Simulation summary

compound	space group	functional	remark	hole effective mass (harmonic mean over directions) [m0]
GaSbTeO6	P312, trigonal	r²SCAN	-	0.785
Mg3Ga3Si2TaO14	P321	r²SCAN	doubtful	5.670